1. first intermediate in the aqueous cleavage of the Si-O bond of Si(NHSiH3)(OSiH3)(OH)-OSiH3 (a cluster model of silicon oxynitride) by HF2⁻, 3 further explicit waters, etchant at 1 mol/L, associative path; at this point: adduct: ωB97M-V/SMD//B3LYP-D4 bond order (Wiberg) of the Si–O linkage to the departing fragment 0.49, net atomic charge of the silicon centre from intrinsic atomic orbitals 1.85 e, IAO charge on the leaving O -1.01 e, Wiberg bond order of the new Si–F bond 0.47
2. Ti_i in amorphous TaC, initially placed in the largest voids and relaxed, averaged over sites: r²SCAN (remark: a learned potential made the glass) Ti Bader charge in the transition state for the lowest-barrier migration hop 1.44 e, Bader atomic volume of Ti at the saddle point of the lowest-barrier jump 9.5 Å³, local moment on the Ti atom at the top of the lowest migration barrier 0.0 μ_B, distance from Ti to its nearest atom at the easiest hop's saddle 2.06 angstrom
3. t-zirconia, Cu_Zr center, under the most favourable growth conditions for the dopant, Δμ_Cu = -0.47 eV and Δμ_Zr = -8.96 eV relative to the elemental phases: r2SCAN with HSE06 band edges (remark: not checked against measurements) formation energy at the VBM for charge state -1 4.83 eV, formation energy at the VBM for charge state -2 6.84 eV, formation energy at the VBM for charge state -3 10.55 eV, midgap formation energy 1.13 eV
4. a-InGaZnO4 cooled at a rate of 3 × 10¹² K/s, Zn atom (neighbours O at 1.90, 1.93 and 1.96 Å; H at 1.73 Å; nearest metal In at 3.04 Å; 1.73 Å from the defect) at interstitial H (charge -1; as H on metal; nearest metals Zn at 1.7 Å, In at 1.8 Å, In at 2.8 Å, Ga at 3.3 Å and Zn at 3.5 Å): r2SCAN ΔSCF (remark: not checked against measurements; a learned potential made the glass; usually not the lowest form at this charge; without the cell's charged background, about 0.2 eV higher per unit of positive charge) XPS chemical shift ΔEb of the Zn 2p level relative to its mean in the defect-free film -0.07 eV
5. amorphous HfO2 with a surface OH density of 6.7 nm⁻², surface Hf atom (bonded to 6 O, and to F of the adsorbate; 3.1 Å below the adsorbate-free surface's top heavy atom) beside reacted ClF3 (split into ClF (with no bond to the surface) and 2 × F (on Hf)), adsorbed at an areal density of 0.84/nm²: r2SCAN ΔSCF on r2SCAN+rVV10 geometries (remark: its lab check passed, but had no case like this; one small patch, and a learned potential made the glass; its calibration, in a metal, may not carry over; other products may be lower; less sure for a transition metal in a compound) Hf 4f7/2 XPS binding energy referred to the vacuum level of the surface before adsorption and calibrated to a single measured peak 20.81 eV
6. reaction cyclo[CCCHCHCH]* → CHCHCHCC* on Mo/N-terminated β-Mo2N(001): rev-vdW-DF2 C–C distance at the transition state (breaking bond) 2.07 angstrom, imaginary frequency of the transition state (magnitude, rigid slab) 422 cm^-1, net QTAIM charge on the adsorbate in the transition state -1.40 e, change in forward activation energy on including zero-point energy -0.08 eV
7. 8-formula-unit anatase TiO2 cell containing 1 Ba_Ti and 1 oxygen vacancy (V_O), lowest in energy of the configurations sampled, Cm structure relaxed to zero stress, undistorted anatase axes a ≤ b: PBEsol on r2SCAN+rVV10 geometries (remark: not checked against measurements; the anatase cell is probably only metastable; the anatase cell is partly reconstructed; functionals give different space groups) average Born effective charge of O along the a axis -3.11 e, mean Born effective charge Z*bb of O -2.61 e, site-averaged BEC of O along c -2.67 e
8. amorphous In-Ga-Zn-O (In:Ga:Zn = 4:1:1), O atom (bonded to 2 In and 2 Zn; 2.83 Å from the defect) at interstitial H (charge -1; as H on metal; nearest metals Zn at 1.7 Å, Ga at 1.7 Å, Zn at 2.3 Å, Zn at 2.7 Å and Ga at 3.1 Å): r²SCAN (remark: such values missed their lab check; a learned potential made the glass; usually not the lowest form at this charge) C_Q (e²qQ/h) of ¹⁷O -2.02 MHz, ηQ 0.61
9. O vacancy with 2 added H atoms near the amorphous Al2O3/amorphous InGaZn4O7 interface, 0.7 Å into the a-Al2O3 from interface 1: HSE06 (remark: one site in one model; one charge is only metastable; the passivant doesn't stay bonded at the defect; includes a wider rearrangement of the stack; this method missed its lab check) +4/+3 trap level above the valence band edge of amorphous InGaZn4O7 4.30 eV, +4/+2 trap level above the valence band edge of amorphous InGaZn4O7 2.70 eV
10. the reaction CCH2OH* + O* → CCHOH* + OH* on Ru(0001): RPBE//rev-vdW-DF2 barrier height from the separately adsorbed reactants 1.27 eV
11. orthorhombic Sr2GeN2 (space group Cmce), r2SCAN-relaxed structure, a < b < c: LAK (remark: its Fermi surface is small, so slight doping could change this greatly) Sharvin conductance per unit area through the (001) plane 0.0187 ×10¹⁵ S/m², Sharvin conductance per unit area through the (100) plane 0.0360 ×10¹⁵ S/m², Sharvin conductance per unit area through the (010) plane 0.00861 ×10¹⁵ S/m², Sharvin conductance per unit area through the (110) plane 0.0328 ×10¹⁵ S/m², Sharvin conductance per unit area through the (101) plane 0.0340 ×10¹⁵ S/m², Sharvin conductance per unit area through the (011) plane 0.0149 ×10¹⁵ S/m²
12. Ba dissolved interstitially in a-SiCN:H with 39% H, q = 0, average of the lowest-energy sites of the cells: r²SCAN (remark: the glass is a bond-switching model) q_Bader(Ba) 1.53 e, M_tot 0 μ_B
13. hydrogen-passivated Si0.5Ge0.5(100)-2×1 surface with a single H bonded to every dimer atom, etch step (*GeH)(*Si)2SiF + HF(g) → (*GeH)(*Si)SiF2 + *SiH (HF breaking the Si-Si back bond), Si site with initial bond lengths Si–F 1.62 Å, Si–Si 2.35 and 2.36 Å, Si–Ge 2.46 Å, cleavage of the 2.36 Å bond, 1.22 nm² surface cell: HSE06-D3(BJ)//r2SCAN+rVV10 (remark: not checked against measurements; one random arrangement of the alloy) energy change on adsorption of the intact reactant (negative if bound) -0.34 eV, energy change on forming the product from the separated reactants -0.75 eV
14. Cu2O(100) with 5.6 bridging OH/nm² (model of native copper oxide), methoxo(methyl)bis(methylcyclopentadienyl)hafnium adsorbed, 1.43 nm² slab cell, gas phase at 10 Pa: transition-state theory on rev-vdW-DF2//r2SCAN+rVV10 (remark: not checked against measurements) common logarithm of the fraction of sites occupied by the intact molecule at equilibrium at 250 °C, disregarding reactions -7.5
15. reactant complex of the gas-phase oxidative addition Ru(PhEt) + H2O → RuH(PhEt)(OH), triplet; PhEt: ethylbenzene: ωB97X-D3(BJ) r(O–H) of the scissile bond 0.97 angstrom, Mayer bond order of the reaction's scissile O–H bond 0.97, Ru–O separation for the bond created by the reaction 2.30 angstrom, bond order (Mayer) of the Ru–O bond formed on going from reactants to products 0.22, Ru–H separation for the bond created by the reaction 2.72 angstrom, bond order (Mayer) of the Ru–H bond formed on going from reactants to products 0.00
16. nitrided SiO2 on Si(001), O atom (bonded to 2 Si at 1.62 to 1.66 Å with an angle of 144°; 3.2 Å from the defect's centre; 1.7 Å into the amorphous SiO2 from the interface) at a Si dangling bond (backed by three Si, a model of the Pb1 centre) (charge -1; 0.3 Å into the Si from the interface) in a stack: HSE06 ΔSCF (remark: atoms' shifts narrowly missed their lab check; one small model of the interface) O 1s CLS vs. mean BE inside defect-free a-SiO2 -1.34 eV
17. wurtzite GaN (space group P63mc), Sc on Ga's site next to a vacancy of N, net spin 1 μB at charge 0 and 2 μB at charge -1: DD-r2SCAN (remark: the spin is unsure; such barriers missed their lab check, and real ones can be far lower) classical thermal barrier for electron capture from the 1D configuration-coordinate model, starting charge state 0 0.02 eV, ΔEb for e⁻ capture (Marcus), initial charge state 0 0.02 eV
18. aqueous Zr-O scission with H3PO4 as the etching species (ZrF3-OZr(OH)3 cluster for ZrO2), 3 additional explicit waters, etchant concentration 1 mol/L, via initial coordination of the entering group to the metal: PBE0-D3(BJ)/SMD//B3LYP-D4 (remark: this method missed its lab check; includes the metal's uptake of water; the metal may hold too few waters; forms with a further bridge, which can be much lower, were left out) G(INT3) − G(separated reactants) at 25 °C with the bond intact and a new non-water group bound to the metal -119.8 kJ mol⁻¹, ΔG_TS4 relative to the sum of the isolated reactants (Zr-O scission, T = 25 °C) -64.7 kJ mol⁻¹, Gibbs free energy of the product complex relative to the separated reactants at 25 °C -73.3 kJ mol⁻¹
19. Cr adatom on free-standing 1L 1H-MoSe2 with a V_Mo + 3V_Se defect complex of adjacent sites, cut from the upper face, TS for passing through the sheet: r2SCAN+rVV10 ΔE_def(sheet) 1.32 eV
20. rutile TiO2, (100) film strained 25% of the way to the lattice of RhO2, space group Pnn2, the ideal rutile cell's axes, single domain at 0 K and fixed strain: PBEsol (remark: the same calculation in r2SCAN+rVV10 missed its lab check; functionals disagree on whether it's polar; the cell is polar, so this may be a frozen ferroelectric's response; undoped rutile TiO2 comes out much too soft) isotropic average of the static dielectric tensor 394, static k value in the film thickness direction 339, static relative permittivity along the a axis 339, b-axis static dielectric constant 308, εc(0) 530
21. In–Hf pair (neutral atoms, isolated), collision: head-on, energy: CM frame, electronic state: lowest found: scalar-relativistic PBE0 (remark: not checked against measurements) distance of closest approach at 300 eV 0.970 angstrom, distance of closest approach at 1000 eV 0.731 angstrom, distance of closest approach at 3000 eV 0.538 angstrom
22. bare copper(111), reaction C6H13S* + H2O → HexSH + OH* at a full inhibitor layer of hexanethiol (bound by HexSH → C6H13S* + ½ H2; 6.1 per nm²), 1.48 nm² slab cell, gas phase at 10 Pa: transition-state theory on r2SCAN+rVV10 (remark: this method missed its lab check on layers' densities and losses; a higher saddle may lie on the way) log10 of the net turnover frequency in s⁻¹ at 150 °C, neglecting competing reactions -13.5, log10 of the net turnover frequency in s⁻¹ at 250 °C, neglecting competing reactions -10.6, log10 of the net turnover frequency in s⁻¹ at 350 °C, neglecting competing reactions -8.8, log10 of the net turnover frequency in s⁻¹ at 450 °C, neglecting competing reactions -7.4
23. W self-adatom on W(110) with 25 at.% Mn in the outermost layer: PBEsol (remark: the same calculation in r2SCAN+rVV10 missed its lab check on metal adatoms; the added element's arrangement is assumed) E_ads (vs. isolated atom, negative = bound) -8.058 eV
24. CaHfO3 (perovskite), (001) thin film at a biaxial misfit strain of 0%, Pnma symmetry: PBEsol (remark: not checked against measurements; functionals give different space groups) lowest Γ-point optical phonon frequency (20-atom cell, no LO-TO splitting) 83 cm^-1, highest Γ-point optical phonon frequency (20-atom cell, without LO-TO splitting) 791 cm^-1